Calculated properties

According to r2SCAN, an O atom (bonded to 4 Zn; 2.68 Å from the defect) at an O vacancy holding one H (charge +1; as H on metal; the missing O was bonded to 1 In and 3 Zn; nearest metals Zn at 1.7 Å, In at 1.9 Å, Zn at 2.2 Å, Zn at 2.7 Å and In at 3.3 Å) in amorphous In-Zn oxide (In:Zn = 1:2) (remark: such values missed their lab check; a learned potential made the glass) has an electric quadrupole coupling constant C_Q of the O-17 nucleus of 1.87 MHz and an EFG tensor asymmetry of 0.63.

At the LAK on r2SCAN geometries level, an O atom (bonded to 3 Ga; 2.70 Å from the defect) (the lower in coupling of 2 such) at interstitial H (charge -1; as H on metal; nearest metals Ga at 1.6 Å, Ga at 2.0 Å, Ga at 2.7 Å, Ga at 2.9 Å and Ga at 2.9 Å) in glassy Ga2O3 (remark: such values missed their lab check; a learned potential made the glass; usually not the lowest form at this charge) shows an electric quadrupole coupling constant C_Q of the O-17 nucleus of 4.98 MHz.

According to HSE06 on r2SCAN geometries, an O atom (bonded to 2 Ga and 2 Zn at 1.89 to 2.10 Å) in amorphous In-Ga-Zn oxide (In:Ga:Zn = 1:4:1) (defect-free, quenched sample 7) (remark: such values missed their lab check; a learned potential made the glass) has an electric quadrupole coupling constant C_Q of the O-17 nucleus of 3.15 MHz.

At the HSE06 on r2SCAN geometries level, an O atom (bonded to 2 In and 1 Ga; 3.03 Å from the defect) at an O vacancy (charge 0; the missing O was bonded to 2 In and 1 Ga; nearest metals In at 1.6 Å, Ga at 1.8 Å, In at 2.7 Å, Ga at 3.0 Å and Ga at 3.3 Å) in amorphous In-Ga mixed oxide with a molar In-to-Ga ratio of 1:2 (remark: such values missed their lab check; a learned potential made the glass) shows an electric quadrupole coupling constant C_Q of the O-17 nucleus of 5.96 MHz.

According to HSE06 on r2SCAN geometries, an O atom (bonded to 1 Ga and 2 Zn; 3.66 Å from the defect) at an O vacancy (charge 0; the missing O was bonded to 2 Ga and 1 Zn; nearest metals Zn at 1.5 Å, Ga at 1.9 Å, Ga at 2.4 Å, Zn at 3.2 Å and Zn at 3.4 Å) in amorphous Ga-Zn oxide (Ga:Zn = 1:2) (remark: such values missed their lab check; a learned potential made the glass) has an electric quadrupole coupling constant C_Q of the O-17 nucleus of 5.51 MHz.

According to LAK on r2SCAN geometries, an O atom (bonded to 2 In and 1 Ga; 3.22 Å from the defect) at an O vacancy with one H 2.5 Å away (charge -1; as H on metal; the missing O was bonded to 3 In and 1 Ga; the metals nearest to the vacant site are Ga at 1.6 Å, In at 2.1 Å, In at 2.2 Å, In at 2.4 Å and In at 3.6 Å) in amorphous In-Ga-Zn oxide (In:Ga:Zn = 10:1:1) (remark: such values missed their lab check; a learned potential made the glass; the structure isn't a minimum in HSE06; metals trap two of the electrons, and in HSE06 such forms are almost never as stable as charge +1) has an electric quadrupole coupling constant C_Q of the O-17 nucleus of 4.45 MHz.

According to r2SCAN, an O atom (neighbours Ga at 1.80 Å (which has 4 O), Ga at 1.86 Å (6 O), Ga at 2.33 Å (5 O); 3.69 Å from the defect) at an O vacancy (charge 0; the missing O was bonded to 3 Ga; nearest metals Ga at 1.3 Å, Ga at 1.4 Å, Ga at 3.0 Å, Ga at 3.2 Å and Ga at 3.5 Å) in amorphous Ga-Zn mixed oxide with a molar Ga-to-Zn ratio of 5:1 (remark: such values missed their lab check; a learned potential made the glass; includes a lasting rearrangement of the glass) has an electric quadrupole coupling constant C_Q of the O-17 nucleus of 4.14 MHz and an EFG tensor asymmetry of 0.77.

At the r2SCAN level, an O atom (bonded to 2 Ga and 1 Zn at 1.81 to 1.95 Å) in amorphous Ga-Zn oxide (Ga:Zn = 1:5) (defect-free, quenched sample 6) (remark: such values missed their lab check; a learned potential made the glass) shows an electric quadrupole coupling constant C_Q of the O-17 nucleus of 5.28 MHz and an EFG tensor asymmetry of 0.24.

At the LAK on r2SCAN geometries level, an O atom (neighbours Ga at 1.88 Å (which has 4 O), Ga at 1.88 Å (4 O), Ga at 1.94 Å (4 O); 2.22 Å from the defect) at an O vacancy (charge +2; the missing O was bonded to 2 In and 2 Ga; nearest metals Ga at 1.7 Å, Ga at 2.2 Å, In at 2.5 Å, In at 2.9 Å and Ga at 3.1 Å) in amorphous In-Ga oxide (In:Ga = 1:5) (remark: such values missed their lab check; a learned potential made the glass; includes a lasting rearrangement of the glass) shows an electric quadrupole coupling constant C_Q of the O-17 nucleus of 5.36 MHz and an EFG tensor asymmetry of 0.46.

At the HSE06 on r2SCAN geometries level, an O atom (bonded to 2 Ga and 1 Zn; 1.76 Å from the defect) at interstitial H (charge +1; as a hydroxyl; nearest metals Ga at 2.4 Å, Ga at 2.8 Å, Ga at 2.8 Å, Zn at 2.8 Å and Ga at 2.9 Å) in amorphous In-Ga-Zn oxide (In:Ga:Zn = 1:2:1) (remark: such values missed their lab check; a learned potential made the glass; includes a lasting rearrangement of the glass; the sign means little, as η is near 1) shows an electric quadrupole coupling constant C_Q of the O-17 nucleus of -3.81 MHz.

According to r2SCAN, an O atom (bonded to 1 In, 1 Ga and 1 Zn; 3.85 Å from the defect) at interstitial H (charge -1; as a hydroxyl; nearest metals Zn at 2.5 Å, In at 2.5 Å, Zn at 2.5 Å, In at 2.6 Å and Zn at 2.6 Å) in amorphous InGaZnO4 quenched at 3 K/ps (remark: such values missed their lab check; a learned potential made the glass; it may ionize in a larger cell; metals trap two of the electrons, and in HSE06 such forms are almost never as stable as charge +1; includes a lasting rearrangement of the glass) has an electric quadrupole coupling constant C_Q of the O-17 nucleus of 5.40 MHz and an EFG tensor asymmetry of 0.21.

At the HSE06 on r2SCAN geometries level, an O atom (bonded to 4 Zn at 1.89 to 2.02 Å) in amorphous In-Zn oxide (In:Zn = 2:1) (defect-free, quenched sample 3) (remark: such values missed their lab check; a learned potential made the glass) shows an electric quadrupole coupling constant C_Q of the O-17 nucleus of 2.16 MHz.

At the HSE06 on r2SCAN geometries level, an O atom (bonded to 3 Ga at 1.84 to 1.95 Å) (the higher in coupling of 2 such) in amorphous Ga-Zn oxide (Ga:Zn = 2:1) (defect-free, quenched sample 4) (remark: such values missed their lab check; a learned potential made the glass) shows an electric quadrupole coupling constant C_Q of the O-17 nucleus of 6.40 MHz.

According to r2SCAN, an O atom (bonded to 2 Ga and 1 Zn at 1.82 to 1.89 Å) in amorphous In-Ga-Zn-O (In:Ga:Zn = 1:3:6) (quenched sample no. 6, free of defects) (remark: such values missed their lab check; a learned potential made the glass) has an electric quadrupole coupling constant C_Q of the O-17 nucleus of 4.59 MHz and an EFG tensor asymmetry of 0.51.

At the r2SCAN level, an O atom (bonded to 3 In and 1 Zn; 3.83 Å from the defect) at an O vacancy (charge +2; the missing O was bonded to 3 In; nearest metals In at 2.2 Å, In at 2.4 Å, In at 2.7 Å, Zn at 2.9 Å and In at 3.4 Å) in amorphous In-Zn oxide (In:Zn = 5:1) (remark: such values missed their lab check; a learned potential made the glass) shows an electric quadrupole coupling constant C_Q of the O-17 nucleus of 2.21 MHz and an EFG tensor asymmetry of 0.52.

At the HSE06 on r2SCAN geometries level, an O atom (bonded to 2 In, 1 Ga and 1 Zn; 2.58 Å from the defect) at interstitial H (charge -1; as H on metal; nearest metals Zn at 1.6 Å, In at 1.9 Å, In at 2.3 Å, Zn at 3.0 Å and Zn at 3.5 Å) in amorphous In-Ga-Zn-O (In:Ga:Zn = 3:1:1) (remark: such values missed their lab check; a learned potential made the glass; usually not the lowest form at this charge) shows an electric quadrupole coupling constant C_Q of the O-17 nucleus of -2.38 MHz.

According to LAK on r2SCAN geometries, an O atom (bonded to 4 Zn; 2.98 Å from the defect) at an O vacancy holding one H (charge +1; as H on metal; the missing O was bonded to 1 Ga and 3 Zn; nearest metals Ga at 1.9 Å, Zn at 2.1 Å, Zn at 2.7 Å, Ga at 2.8 Å and Zn at 3.1 Å) in amorphous Ga-Zn oxide (Ga:Zn = 1:1) (remark: such values missed their lab check; a learned potential made the glass) has an electric quadrupole coupling constant C_Q of the O-17 nucleus of 2.28 MHz.

According to r2SCAN, an O atom (bonded to 2 In and 1 Ga; 2.93 Å from the defect) at interstitial H (charge +1; as a hydroxyl; nearest metals Ga at 2.3 Å, Ga at 2.4 Å, Ga at 2.7 Å, Ga at 2.8 Å and In at 2.9 Å) in amorphous In-Ga mixed oxide with a molar In-to-Ga ratio of 1:1 (remark: such values missed their lab check; a learned potential made the glass) has an electric quadrupole coupling constant C_Q of the O-17 nucleus of 5.80 MHz and an EFG tensor asymmetry of 0.36.

At the r2SCAN level, an O atom (bonded to 3 In and 1 Ga; 3.97 Å from the defect) at interstitial H (charge -1; as a hydroxyl; nearest metals In at 2.6 Å, Zn at 2.6 Å, In at 2.7 Å, Ga at 2.8 Å and Ga at 3.0 Å) in amorphous In-Ga-Zn-O (In:Ga:Zn = 3:2:1) (remark: such values missed their lab check; a learned potential made the glass; it may ionize in a larger cell; metals trap two of the electrons, and in HSE06 such forms are almost never as stable as charge +1) shows an electric quadrupole coupling constant C_Q of the O-17 nucleus of 1.71 MHz and an EFG tensor asymmetry of 0.41.

At the r2SCAN level, an O atom (bonded to 1 In and 2 Ga; 2.71 Å from the defect) at an O vacancy holding one H (charge -1; as H on metal; the missing O was bonded to 1 In and 2 Ga; nearest metals Ga at 1.7 Å, Ga at 1.9 Å, In at 1.9 Å, In at 3.2 Å and In at 3.3 Å) in amorphous In-Ga mixed oxide with a molar In-to-Ga ratio of 2:1 (remark: such values missed their lab check; a learned potential made the glass; it may ionize in a larger cell; metals trap two of the electrons, and in HSE06 such forms are almost never as stable as charge +1) shows an electric quadrupole coupling constant C_Q of the O-17 nucleus of 5.55 MHz and an EFG tensor asymmetry of 0.58.

According to HSE06 on r2SCAN geometries, an O atom (bonded to 1 In, 1 Ga and 1 Zn at 1.80 to 2.12 Å) in amorphous In-Ga-Zn-O (In:Ga:Zn = 1:1:2) (quenched sample no. 7, free of defects) (remark: such values missed their lab check; a learned potential made the glass) has an electric quadrupole coupling constant C_Q of the O-17 nucleus of 5.34 MHz.

At the HSE06 on r2SCAN geometries level, an O atom (of a hydroxyl; neighbours Ga at 2.03 Å (which has 5 O), Ga at 2.05 Å (6 O), Ga at 2.28 Å (6 O); H at 0.978 Å; 0.98 Å from the defect) at interstitial H (charge +1; as a hydroxyl; nearest metals Ga at 2.4 Å, Ga at 2.5 Å, In at 2.7 Å, Ga at 2.9 Å and Ga at 3.0 Å) in amorphous In-Ga-Zn-O (In:Ga:Zn = 2:3:1) (remark: such values missed their lab check; a learned potential made the glass; the sign means little, as η is near 1) shows an electric quadrupole coupling constant C_Q of the O-17 nucleus of -6.05 MHz and an EFG tensor asymmetry of 0.93.

At the r2SCAN level, an O atom (bonded to 4 Zn; 3.45 Å from the defect) at an O vacancy (charge +2; the missing O was bonded to 2 In and 2 Zn; nearest metals In at 2.3 Å, In at 2.6 Å, Zn at 2.7 Å, Zn at 3.0 Å and Zn at 3.1 Å) in amorphous In-Ga-Zn-O (In:Ga:Zn = 2:1:3) (remark: such values missed their lab check; a learned potential made the glass) shows an electric quadrupole coupling constant C_Q of the O-17 nucleus of 2.32 MHz and an EFG tensor asymmetry of 0.51.

According to r2SCAN, an O atom (bonded to 2 In and 2 Zn at 2.03 to 2.20 Å) in amorphous In-Zn mixed oxide with a molar In-to-Zn ratio of 1:1 (quenched sample no. 7, free of defects) (remark: such values missed their lab check; a learned potential made the glass) has an electric quadrupole coupling constant C_Q of the O-17 nucleus of -2.71 MHz and an EFG tensor asymmetry of 0.67.